Computed values

LDA run on Ti5Ru4Ga(110) slab (P4/mmm), slab thickness = 6.5 Å (remark: doubtful: it includes the strain energy of another functional's geometry) finished: surface energy γ = 2.75 J/m2
HSE06 run on Hf2ZnIn(110) slab (P4/mmm), slab thickness = 4.3 Å (remark: doubtful: it includes the strain energy of another functional's geometry) finished: surface energy γ = 1.57 J/m2
r²SCAN run on NbRhCuIn (F-43m), (110) surface, 8.9 Å film finished: surface energy γ = 1.74 J/m2
HSE06 run on Sr2In2O5(100) slab (C2/m), slab thickness = 14.4 Å finished: surface energy γ = 0.57 J/m2
SevenNet-0 (machine-learned potential) run on LaCuAuGe2 (I-4m2), (100) surface, 10.7 Å film finished: surface energy γ = 0.77 J/m2
HSE03 run on Co2PtNi2(110) slab (I4/mmm), slab thickness = 7.3 Å (remark: doubtful: it includes the strain energy of another functional's geometry) finished: surface energy γ = 1.25 J/m2
HISS run on Sr3YZn4(110) slab (P4/mmm), slab thickness = 13.2 Å (remark: doubtful: it includes the strain energy of another functional's geometry) finished: surface energy γ = 0.65 J/m2
HISS run on NbV4Pt5(101) slab (P4/mmm), slab thickness = 10.7 Å (remark: doubtful: it includes the strain energy of another functional's geometry) finished: surface energy γ = 2.91 J/m2
PBEsol run on Au5CuBi4 (I4), (110) surface, 12.1 Å film finished: surface energy γ = 0.54 J/m2
r²SCAN run on Co3NiAl3(11-20) slab (R3m), slab thickness = 6.6 Å (remark: doubtful) finished: surface energy γ = 1.62 J/m2
r2SCAN+D3(BJ)+SOC run on LaScSe2 (R-3m), (11-20) surface, 11.9 Å film (remark: doubtful: it includes the strain energy of another functional's geometry) finished: surface energy γ = 1.08 J/m2
MACE-MPA-0 (machine-learned potential) run on V3Ru5 (Pbam), (100) surface, 7.8 Å film finished: surface energy γ = 2.81 J/m2
PBEsol run on LaPdZn2Si(100) slab (Imm2), slab thickness = 8.5 Å finished: surface energy γ = 1.23 J/m2
PBEsol run on ZrAgAl(10-10) slab (P-62m), slab thickness = 11.7 Å finished: surface energy γ = 1.94 J/m2
r²SCAN run on TiTaNbIr(110) slab (F-43m), slab thickness = 11.2 Å finished: surface energy γ = 2.53 J/m2
HSE06 run on LaNiCu2(001) slab (P-1), slab thickness = 6.0 Å (remark: doubtful: it includes the strain energy of another functional's geometry) finished: surface energy γ = 1.18 J/m2
r2SCAN+SOC run on zirconium dodecaboride(001) slab (Fm-3m), slab thickness = 11.0 Å finished: surface energy γ = 3.97 J/m2
r²SCAN run on uranium oxysulphide(100) slab (P4/nmm), slab thickness = 5.6 Å (remark: doubtful: it includes the strain energy of another functional's geometry) finished: surface energy γ = 0.97 J/m2
r²SCAN run on La3PSe2 (C2/m), (010) surface, 6.4 Å film finished: surface energy γ = 1.24 J/m2
PBEsol run on Ca4Sb2N(100) slab (I4/mmm), slab thickness = 7.1 Å finished: surface energy γ = 0.83 J/m2
r2SCAN+SOC run on Sc5PdGa4(101) slab (P4/mmm), slab thickness = 13.0 Å (remark: doubtful: it includes the strain energy of another functional's geometry) finished: surface energy γ = 1.56 J/m2
PBEsol run on Y4Zn3Sn(10-10) slab (R-3m), slab thickness = 5.8 Å finished: surface energy γ = 1.27 J/m2
r²SCAN run on ZrPtGe(001) slab (Pnma), slab thickness = 11.5 Å finished: surface energy γ = 2.20 J/m2
r²SCAN run on AuSn4 (I41/a), (110) surface, 8.8 Å film finished: surface energy γ = 0.34 J/m2